Within DFT (PBEsol), L12 Pt3Sn (space group Pm-3m) (+0.5% isotropic strain within the (111) plane) (remark: without LO-TO splitting) is found to have a top optical phonon of 174 cm-1.
Cd3Te2Cl2 (space group I2_13) was studied in DFT (PBEsol), where its lowest optical phonon at the zone centre (negative if imaginary) equals 21.68 cm⁻¹, its mean electronic relative permittivity equals 6.576, its long-wavelength refractive index (mean over directions) equals 2.564 and its birefringence (extraordinary less ordinary index) equals 0.000.